First-principles data

[r2SCAN+D3(BJ)-ATM] NbMoN2 [Pmm2, orthorhombic]: density of states within about 0.4 eV of the Fermi level = 0.385 states/eV per atom
[DFT-PBE] Lu2IrAgBi2 [R3m, rhombohedral]: density of states within about 0.4 eV of the Fermi level = 0.162 states/eV per atom
[LDA (VWN)] TaWTe4 [P-6m2, hexagonal]: density of states within about 0.4 eV of the Fermi level = 0.450 states/eV per atom
[PBE+D3(BJ)] WVS4 [P-6m2, hexagonal], arsenic substitutional on sulfur (next to 3 V), 6.25% As doping: density of states within about 0.4 eV of the Fermi level = 0.381 states/eV per atom, spin polarisation near the Fermi level = -6.18 %, net spin moment of the cell = 2.861 μB, largest spin moment on one atom = 0.649 μB
[DFT-PBE] PdAu [R-3m, rhombohedral] (remark: doubtful): density of states within about 0.4 eV of the Fermi level = 0.614 states/eV per atom
[BLYP] Mo6RuNi [Pm-3, cubic]: density of states within about 0.4 eV of the Fermi level = 1.124 states/eV per atom
[SCAN] Mo [Im-3m, cubic], tungsten substitutional, 12.5% W doping: density of states within about 0.4 eV of the Fermi level = 0.519 states/eV per atom
[DFT-PBE] NaTiNBr [R3m, rhombohedral]: density of states within about 0.4 eV of the Fermi level = 0.434 states/eV per atom, spin polarisation near the Fermi level = 41.51 %, largest spin moment on one atom = 0.644 μB